Formula	Space group	Method	Result
Na2CaMnCl6	R3, #146	r2SCAN+U+rVV10	site-resolved magnetic moment (Mn) 4.50 μB
FePd4Pt4	I4/mmm, #139	DFT (r2SCAN)	site-resolved magnetic moment (Fe) 3.56 μB; site-resolved magnetic moment (Pd) 0.40 μB; site-resolved magnetic moment (Pt) 0.46 μB